## tetragonal Sc2CoRh5B2 (space group P4/mbm, #127)
r2SCAN meta-GGA results
electrons per atom (filled shells, Sc 3d): 1.7
band centre from the Fermi level (filled shells, Sc 3d): -2.91 eV
electrons per atom (filled shells, Co 3d): 7.5
band centre from the Fermi level (filled shells, Co 3d): -3.07 eV
electrons per atom (filled shells, Rh 4d): 8.3
band centre from the Fermi level (filled shells, Rh 4d): -3.16 eV

## Sr4As2Se (space group Fd-3m)
r²SCAN+rVV10 results
electrons per atom (filled shells, As 4s): 1.8
band centre from the valence band top (filled shells, As 4s): -8.66 eV
electrons per atom (filled shells, As 4p): 5.0
band centre from the valence band top (filled shells, As 4p): -0.55 eV
electrons per atom (filled shells, Se 4p): 5.4
band centre from the valence band top (filled shells, Se 4p): -1.82 eV

## C13H11CuNO4 (space group Cc)
r²SCAN+rVV10 results
electrons per atom (filled shells, N 2p): 3.5
band centre from the valence band top (filled shells, N 2p): -5.07 eV
electrons per atom (filled shells, H 1s): 0.6
band centre from the valence band top (filled shells, H 1s): -6.53 eV
electrons per atom (filled shells, Cu 3d): 9.2
band centre from the valence band top (filled shells, Cu 3d): -2.23 eV

## rhombohedral Sc4MgRuGa2 (space group R-3m, #166)
r2SCAN meta-GGA results
electrons per atom (filled shells, Ga 4p): 2.9
band centre from the Fermi level (filled shells, Ga 4p): -2.38 eV

## hexagonal Pd2Zn3In (space group P6/mmm, #191)
r2SCAN meta-GGA results
electrons per atom (filled shells, Pd 4d): 9.5
band centre from the Fermi level (filled shells, Pd 4d): -3.42 eV
electrons per atom (filled shells, Zn 3d): 10
band centre from the Fermi level (filled shells, Zn 3d): -7.81 eV
electrons per atom (filled shells, In 5s): 1.3
band centre from the Fermi level (filled shells, In 5s): -6.00 eV

## triclinic CuMnTe3 (space group P-1, #2)
r2SCAN meta-GGA results
electrons per atom (filled shells, Te 5p): 4.5
band centre from the Fermi level (filled shells, Te 5p): -2.95 eV

## MnRhAs2 (space group Pmc21)
r2SCAN meta-GGA results
electrons per atom (filled shells, As 4p): 3.6
band centre from the Fermi level (filled shells, As 4p): -4.31 eV

## cubic TiCu2Au (space group F-43m, #216)
r2SCAN meta-GGA results
electrons per atom (filled shells, Ti 3d): 3.0
band centre from the Fermi level (filled shells, Ti 3d): -2.09 eV
electrons per atom (filled shells, Cu 3d): 9.7
band centre from the Fermi level (filled shells, Cu 3d): -2.92 eV
electrons per atom (filled shells, Au 5d): 9.5
band centre from the Fermi level (filled shells, Au 5d): -5.58 eV

## orthorhombic K2PdI2Br2 (space group Pmm2, #25)
r²SCAN+rVV10 results
electrons per atom (filled shells, Br 4p): 5.5
band centre from the valence band top (filled shells, Br 4p): -2.30 eV

## monoclinic GaCl3 (space group C2/m, #12)
r²SCAN+rVV10 results
electrons per atom (filled shells, Ga 4s): 0.9
band centre from the valence band top (filled shells, Ga 4s): -7.40 eV
electrons per atom (filled shells, Ga 4p): 1.5
electrons per atom (filled shells, Cl 3p): 5.3
band centre from the valence band top (filled shells, Cl 3p): -1.44 eV

## monoclinic C9H6CoN6O2 (space group C2/m, #12)
r²SCAN+rVV10 results
electrons per atom (filled shells, N 2p): 3.1
band centre from the valence band top (filled shells, N 2p): -5.83 eV
electrons per atom (filled shells, H 1s): 0.7
band centre from the valence band top (filled shells, H 1s): -7.65 eV

## monoclinic Tl2BiSbTe4 (space group P2/m, #10)
r²SCAN+rVV10 results
electrons per atom (filled shells, Sb 5s): 1.9
band centre from the valence band top (filled shells, Sb 5s): -8.92 eV
electrons per atom (filled shells, Sb 5p): 2.7
electrons per atom (filled shells, Te 5s): 1.8
band centre from the valence band top (filled shells, Te 5s): -11.11 eV
electrons per atom (filled shells, Te 5p): 4.3

## monoclinic MnPt6Al5 (space group C2/m, #12)
r2SCAN meta-GGA results
electrons per atom (filled shells, Mn 3d): 5.5
band centre from the Fermi level (filled shells, Mn 3d): -3.44 eV
electrons per atom (filled shells, Pt 5d): 9.1
band centre from the Fermi level (filled shells, Pt 5d): -4.38 eV
electrons per atom (filled shells, Al 3p): 2.3
band centre from the Fermi level (filled shells, Al 3p): -5.12 eV

## orthorhombic TiTa3W4 (space group Immm, #71)
r2SCAN meta-GGA results
electrons per atom (filled shells, Ti 3d): 2.8
band centre from the Fermi level (filled shells, Ti 3d): -1.35 eV
electrons per atom (filled shells, Ta 5d): 4.1
band centre from the Fermi level (filled shells, Ta 5d): -1.95 eV
electrons per atom (filled shells, W 5d): 5.0
band centre from the Fermi level (filled shells, W 5d): -2.27 eV

## trigonal AgBiTeO6 (space group P-31c, #163)
r2SCAN meta-GGA results
electrons per atom (filled shells, Ag 4d): 9.8
band centre from the Fermi level (filled shells, Ag 4d): -1.26 eV
electrons per atom (filled shells, Bi 6s): 1.1
band centre from the Fermi level (filled shells, Bi 6s): -10.18 eV
electrons per atom (filled shells, Bi 6p): 1.1
band centre from the Fermi level (filled shells, Bi 6p): -5.30 eV

## ZrTi5N4 (space group C2/m)
r2SCAN meta-GGA results
electrons per atom (filled shells, Zr 4d): 2.5
band centre from the Fermi level (filled shells, Zr 4d): -4.26 eV
electrons per atom (filled shells, Ti 3d): 2.7
band centre from the Fermi level (filled shells, Ti 3d): -2.42 eV
electrons per atom (filled shells, N 2p): 4.1
band centre from the Fermi level (filled shells, N 2p): -5.40 eV

## monoclinic Y3Co4Ga2 (space group C2/m, #12)
r2SCAN meta-GGA results
electrons per atom (filled shells, Y 4d): 2.1
band centre from the Fermi level (filled shells, Y 4d): -2.18 eV
electrons per atom (filled shells, Co 3d): 7.8
band centre from the Fermi level (filled shells, Co 3d): -2.40 eV
electrons per atom (filled shells, Ga 4s): 1.2
band centre from the Fermi level (filled shells, Ga 4s): -7.19 eV

## tetragonal LaPtCuGa2 (space group P4/nmm, #129)
r2SCAN meta-GGA results
electrons per atom (filled shells, La 5d): 2.2
band centre from the Fermi level (filled shells, La 5d): -2.56 eV
electrons per atom (filled shells, La 4f): 0.2
band centre from the Fermi level (filled shells, La 4f): -1.93 eV
electrons per atom (filled shells, Pt 5d): 8.9
band centre from the Fermi level (filled shells, Pt 5d): -3.74 eV

## triclinic C30H26CuN4O4 (space group P-1, #2)
r²SCAN+rVV10 results
electrons per atom (filled shells, C 2p): 2.8
band centre from the valence band top (filled shells, C 2p): -4.94 eV
electrons per atom (filled shells, O 2p): 4.7
band centre from the valence band top (filled shells, O 2p): -3.57 eV

## MgHfZrIn (space group P4/nmm)
r2SCAN meta-GGA results
electrons per atom (filled shells, Hf 5d): 3.0
band centre from the Fermi level (filled shells, Hf 5d): -1.59 eV
electrons per atom (filled shells, Zr 4d): 3.4
band centre from the Fermi level (filled shells, Zr 4d): -1.44 eV
electrons per atom (filled shells, In 5s): 1.2
band centre from the Fermi level (filled shells, In 5s): -6.30 eV

## Fr2SnP2 (space group Ibam)
r²SCAN+rVV10 results
electrons per atom (filled shells, Sn 5s): 1.3
band centre from the valence band top (filled shells, Sn 5s): -7.79 eV
electrons per atom (filled shells, Sn 5p): 2.3
electrons per atom (filled shells, P 3p): 4.2
band centre from the valence band top (filled shells, P 3p): -1.59 eV

## trigonal LaYCo2Ga2 (space group P-3m1, #164)
r2SCAN meta-GGA results
electrons per atom (filled shells, La 5d): 2.2
band centre from the Fermi level (filled shells, La 5d): -1.96 eV
electrons per atom (filled shells, La 4f): 0.2
band centre from the Fermi level (filled shells, La 4f): -1.27 eV
electrons per atom (filled shells, Y 4d): 2.1
band centre from the Fermi level (filled shells, Y 4d): -2.29 eV

## trigonal La3As2Te (space group P-3m1, #164)
r²SCAN+rVV10 results
electrons per atom (filled shells, La 5d): 2.0
electrons per atom (filled shells, La 4f): 0.2
band centre from the Fermi level (filled shells, La 4f): -2.27 eV
electrons per atom (filled shells, As 4s): 1.5
band centre from the Fermi level (filled shells, As 4s): -10.45 eV
electrons per atom (filled shells, As 4p): 3.8

## orthorhombic Eu3BeO5 (space group Pnma, #62)
r2SCAN meta-GGA results
electrons per atom (filled shells, Eu 5d): 1.1
band centre from the Fermi level (filled shells, Eu 5d): -3.79 eV
electrons per atom (filled shells, Eu 4f): 6.4
band centre from the Fermi level (filled shells, Eu 4f): -0.88 eV
electrons per atom (filled shells, O 2p): 4.9
band centre from the Fermi level (filled shells, O 2p): -3.37 eV

## CsCu2TcBr8 (space group C2/m)
r²SCAN+U+rVV10 results
electrons per atom (filled shells, Br 4p): 5.4
band centre from the valence band top (filled shells, Br 4p): -2.44 eV

## orthorhombic RbCaInF6 (space group Imma, #74)
r2SCAN meta-GGA results
electrons per atom (filled shells, F 2p): 5.7
band centre from the valence band top (filled shells, F 2p): -1.15 eV

## hexagonal La3RhIn5 (space group P-62m, #189)
r2SCAN meta-GGA results
electrons per atom (filled shells, La 5d): 2.1
band centre from the Fermi level (filled shells, La 5d): -1.80 eV
electrons per atom (filled shells, La 4f): 0.1
band centre from the Fermi level (filled shells, La 4f): -1.42 eV
electrons per atom (filled shells, Rh 4d): 8.3
band centre from the Fermi level (filled shells, Rh 4d): -2.17 eV

## Mg2Pt4Cu2B (space group I4/mmm)
r2SCAN meta-GGA results
electrons per atom (filled shells, Pt 5d): 9.1
band centre from the Fermi level (filled shells, Pt 5d): -3.93 eV
electrons per atom (filled shells, Cu 3d): 9.7
band centre from the Fermi level (filled shells, Cu 3d): -3.17 eV
electrons per atom (filled shells, B 2p): 2.8
band centre from the Fermi level (filled shells, B 2p): -5.78 eV

## Ba4CaTi5O15 (space group P4/mmm)
r2SCAN meta-GGA results
electrons per atom (filled shells, Ba 5p): 5.9
band centre from the valence band top (filled shells, Ba 5p): -10.07 eV
electrons per atom (filled shells, Ti 3d): 2.0
band centre from the valence band top (filled shells, Ti 3d): -3.12 eV
electrons per atom (filled shells, O 2p): 5.1
band centre from the valence band top (filled shells, O 2p): -2.11 eV

## tetragonal Mn2FeZnC (space group P4/mmm, #123)
r2SCAN meta-GGA results
electrons per atom (filled shells, Mn 3d): 5.6
band centre from the Fermi level (filled shells, Mn 3d): -2.71 eV
electrons per atom (filled shells, Fe 3d): 6.7
band centre from the Fermi level (filled shells, Fe 3d): -2.49 eV
electrons per atom (filled shells, Zn 3d): 10
band centre from the Fermi level (filled shells, Zn 3d): -7.24 eV

## monoclinic NbTeBr3 (space group P2/c, #13)
r²SCAN+rVV10 results
electrons per atom (filled shells, Nb 4d): 3.9
electrons per atom (filled shells, Te 5s): 1.8
band centre from the valence band top (filled shells, Te 5s): -10.98 eV
electrons per atom (filled shells, Te 5p): 3.9
band centre from the valence band top (filled shells, Te 5p): -2.71 eV
electrons per atom (filled shells, Br 4p): 5.3

## TiCoPtIn (space group F-43m)
r2SCAN meta-GGA results
electrons per atom (filled shells, In 5s): 1.2
band centre from the Fermi level (filled shells, In 5s): -7.11 eV
electrons per atom (filled shells, In 5p): 2.7
band centre from the Fermi level (filled shells, In 5p): -3.77 eV